## (111)-oriented polar orthorhombic Hf0.5Zr0.5O2 (space group Pca2_1) between short-circuited (0001)-oriented ruthenium electrodes, 6 cation planes thick, ordered alloy, hcp Ru strained to fit the film, abrupt single-domain model, polarization counted from cubic fluorite, with Mg in place of all the outermost cations and 1 O removed for each outermost cation at its top interface, polarized away from the top interface
PBEsol on r2SCAN+rVV10 geometries results
remark: not checked against measurements
out-of-plane electric field in the film (negative if it opposes the polarization): -6.0 MV/cm